Ga₂O₃ (amorphous), O atom (neighbours Ga at 1.85 Å (which has 4 O), Ga at 1.95 Å (6 O), Ga at 2.00 Å (6 O)), pristine, quenched model 2, 1 eV broadening, energies calibrated against the measured ZnO peak; r²SCAN with half a core hole (remark: such values missed their lab check; a learned potential made the glass); O K-edge absorption threshold (taken at a cross-section of 0.25 Mb) 532.87 eV; O K-edge XAS intensity-weighted average energy (IWAE, 528–548 eV) 539.17 eV; position of the 1st of 3 absorption peaks at the O K edge 534.7 eV; E_peak (O K-edge XAS, 2nd of 3 peaks) 537.3 eV; energy of the 3rd of 3 peaks in the O K-edge XAS spectrum 539.2 eV